- Pd3 Pt3 Ta4 (space group #65): vdW-DF2 cell volume per atom 17.7 Å³ per atom
- Ir2 La1 Ta2 (space group #139): r2SCAN meta-GGA cell volume per atom 21.3 Å³ per atom